DFT results

With r²SCAN+rVV10, we obtain for Rb3Ag2GaS4 (P21/c) a maximum directional lattice thermal conductivity at 300 K from the Boltzmann transport equation with r2SCAN of 0.49 W/(m·K).

With DFT (r2SCAN), we obtain for CsAlS2 (#15) (temperature: 300) a maximum directional lattice thermal conductivity at 300 K from the Boltzmann transport equation with r2SCAN of 1.98 W/(m·K), a κL (avg., isotopically pure, 300 K, r2SCAN-BTE) of 1.58 W/(m·K), a four-phonon scattering rate of heat-carrying phonons normalized to their total rate at 300 K (Boltzmann equation, r2SCAN functional) of 11.0 %, a cutoff MFP giving half of the total lattice thermal conductivity at 300 K by the BTE with the r2SCAN meta-GGA of 33.0 nm, a lattice thermal conductivity κa at 300 K from r2SCAN BTE calculations of 1.98 W/(m·K) and a κ_lat,b (300 K, BTE, r2SCAN) of 1.98 W/(m·K).

Calculations on zinc-blende BeSe (F-43m) (temperature: 300) with r²SCAN+rVV10 yield a maximum directional lattice thermal conductivity at 300 K from the Boltzmann transport equation with r2SCAN of 105.32 W/(m·K), a κL (avg., isotopically pure, 300 K, r2SCAN-BTE) of 256.60 W/(m·K), a four-phonon scattering rate of heat-carrying phonons normalized to their total rate at 300 K (Boltzmann equation, r2SCAN functional) of 8.0 %, a cutoff MFP giving half of the total lattice thermal conductivity at 300 K by the BTE with the r2SCAN meta-GGA of 131.2 nm, a lattice thermal conductivity κa at 300 K from r2SCAN BTE calculations of 105.32 W/(m·K) and a κ_lat,b (300 K, BTE, r2SCAN) of 105.32 W/(m·K).

With r²SCAN+rVV10, we obtain for V2O5 (P4/n) (temperature: 300) a maximum directional lattice thermal conductivity at 300 K from the Boltzmann transport equation with r2SCAN of 5.80 W/(m·K), a κL (avg., isotopically pure, 300 K, r2SCAN-BTE) of 4.63 W/(m·K), a four-phonon scattering rate of heat-carrying phonons normalized to their total rate at 300 K (Boltzmann equation, r2SCAN functional) of 11.0 %, a cutoff MFP giving half of the total lattice thermal conductivity at 300 K by the BTE with the r2SCAN meta-GGA of 18.5 nm, a lattice thermal conductivity κa at 300 K from r2SCAN BTE calculations of 5.80 W/(m·K) and a κ_lat,b (300 K, BTE, r2SCAN) of 5.80 W/(m·K). In experiments on V2O5 (Pmmn), the thermal conductivity is 4.4 W/(m K) (298 K).